{"formula": "GaAlN2", "sg": "P3m1", "xc": "DFT-PBEsol", "density [g/cm³]": 4.737, "mean distance to the nearest neighbour [Å]": 1.909, "lattice constant a [Å]": 3.147, "lattice constant c [Å]": 5.098, "shortest distance from Ga to another atom [Å]": 1.934}
{"formula": "chromium molybdenum nitride CrMoN₂", "sg": "#194", "case": "P-3m1 order with 25% unlike pairs", "xc": "DFT-PBE", "remark": "doubtful", "density [g/cm³]": 8.030, "mean distance to the nearest neighbour [Å]": 2.072}